PBEsol run on TiTaRu2 [P4/mmm], neutral Ru antisite on the Ta site (RuTa), 32-site supercell finished: mean outward shift of the defect site's first shell of neighbours = -0.022 Å, largest shift of a host atom = 0.222 Å
PBE run on HfNbCN [R3m] finished: density of states within about 0.4 eV of the Fermi level = 0.324 states/eV per atom
PBEsol run on B20 RhGe [P213], (001) surface, 7.3 Å film finished: work function = 4.61 eV
rev-vdW-DF2 run on NbHfTe4 [P-6m2], neutral Cu interstitial, 24-atom cell, from the pure elements finished: defect formation energy = -0.05 eV
PET-OMat-S (machine-learned potential) run on (11-20)-oriented SnPbSSe surface [P3m1], 8.1-Å-thick slab finished: surface energy = 0.21 J/m²
PBEsol run on Ge2SiC [P-4m2], neutral Ge monovacancy (VGe), vs. pure elements, 32 atoms/cell finished: defect formation energy = 1.51 eV
PBEsol run on Pt3CuAl4 [R3], substitutional Cd on the Cu site (CdCu), sublattice concentration 1/4 finished: substitution energy = 1.24 eV
HSEsol run on (0001)-oriented hexagonal Y2O3 surface [P-3m1], 11.6-Å-thick slab finished: electron affinity = 1.87 eV [experimental value: Y2O3 (Ia-3): electron affinity 1.84 eV]
LDA run on greenockite (CdS), (11-20) face, 8.4-Å-thick slab finished: ionization potential = 6.34 eV [experimental value: CdS (P63mc): ionisation energy 7.21 eV]
PBEsol run on (0001)-oriented hcp Co surface, 13.9-Å-thick slab finished: surface energy = 2.52 J/m² [experimental value: Co (β (HCP), P63/mmc): mean surface energy 2.1 J/m²]
r2SCAN+SOC run on Ta2O2F3 [C2/c], neutral F vacancy (site 1 of 2), 28-atom cell, from the pure elements (remark: doubtful: it includes the strain energy of another functional's geometry) finished: defect formation energy = 6.40 eV
LDA run on (101)-oriented Ni2TlS2 surface [I4/mmm], 7.1-Å-thick slab finished: work function = 4.94 eV